Simulation summary

SiPBr (space group Ima2, #46), on the lattice of SiPI; PBE+D3(BJ); average distance from each atom to its closest neighbor: 2.272 Å; mean distance d_avg of the 2 nearest atoms from the Br site: 2.496 Å
AuAlSe2 (space group P3m1), on the lattice of AuGaSe2; PBE; average distance from each atom to its closest neighbor: 2.481 Å; mean distance d_avg of the 4 nearest atoms from the Al site: 2.564 Å
GaAlNAs (space group P3m1, #156), +4.5% uniaxial strain along [1-100], other dimensions held; PBEsol; average distance from each atom to its closest neighbor: 2.067 Å; shortest center-to-vertex distance in the As coordination polyhedron: 2.372 Å; maximum first-shell As–neighbour separation r_max: 2.462 Å
In₂GaAlAs₄ (space group Cm, #8), on the lattice of In2GaAlP4; PBEsol; average distance from each atom to its closest neighbor: 2.408 Å; mean distance d_avg of the 4 nearest atoms from the As site: 2.454 Å
K2Te (space group Fm-3m), +1.8% shear strain between [001] and [110]; PBE; average distance from each atom to its closest neighbor: 3.548 Å; shortest center-to-vertex distance in the K coordination polyhedron: 3.548 Å; maximum first-shell K–neighbour separation r_max: 3.586 Å
Mg₂PBr (space group P6̄m2, #187), +4.5% shear strain between [1-100] and [11-20]; PBEsol; average distance from each atom to its closest neighbor: 2.632 Å; shortest center-to-vertex distance in the Mg coordination polyhedron: 2.623 Å; maximum first-shell Mg–neighbour separation r_max: 2.673 Å
HfMoNb₂N₄ (space group Pmm2, #25), on the lattice of HfZrNb2N4; PBEsol; average distance from each atom to its closest neighbor: 2.213 Å; mean distance d_avg of the 6 nearest atoms from the Mo site: 2.217 Å
ZrCo₃B₂ (space group P6/mmm, #191), on the lattice of GdCo3B2; PBEsol; average distance from each atom to its closest neighbor: 2.198 Å; mean distance d_avg of the 20 nearest atoms from the Zr site: 2.895 Å
Mg₄TeSe₃ (space group R3m, #160), -3% biaxial strain in the (0001) plane, other dimensions held; PBE; average distance from each atom to its closest neighbor: 2.576 Å; shortest center-to-vertex distance in the Se coordination polyhedron: 2.555 Å; maximum first-shell Se–neighbour separation r_max: 2.568 Å
TaCd₃ (space group Pm3̄m, #221), +1% biaxial strain in the (001) plane, other dimensions held; r2SCAN; average distance from each atom to its closest neighbor: 3.030 Å; shortest center-to-vertex distance in the Cd coordination polyhedron: 3.030 Å; maximum first-shell Cd–neighbour separation r_max: 3.045 Å
magnesium niobate (space group P4₂/mnm, #136), -1.5% biaxial strain in the (001) plane, other dimensions held; PBEsol; average distance from each atom to its closest neighbor: 1.975 Å; shortest center-to-vertex distance in the Nb coordination polyhedron: 1.965 Å; maximum first-shell Nb–neighbour separation r_max: 1.980 Å
V₃Ti₃Al₂C₄ (space group P3m1, #156), +0.75% shear strain between [0001] and [1-100]; PBE; average distance from each atom to its closest neighbor: 2.179 Å; shortest center-to-vertex distance in the Al coordination polyhedron: 2.744 Å; maximum first-shell Al–neighbour separation r_max: 3.008 Å